Simulation summary

| Formula | Functional | Valence band lineup (ZnO measured from Bi2TeO6) [eV] | Conduction band lineup (ZnO measured from Bi2TeO6) [eV] |
|---|---|---|---|
| hexagonal ZnO(11-20) on top of orthorhombic Bi2TeO6(010) | r2SCAN+rVV10 with HSE06 band edges | 0.199 | -0.245 |